DFT results

rev-vdW-DF2 run on Sn2Si4C3Ge3 [P3m1], +3.6% biaxial strain in the (0001) plane, other dimensions held finished: density of states within about 0.4 eV of the Fermi level = 0.168 states/eV per atom
WC run on rhombohedral SbNiO3 [R-3c, #167] finished: density of states within about 0.2 eV of the Fermi level = 0.453 states/eV per atom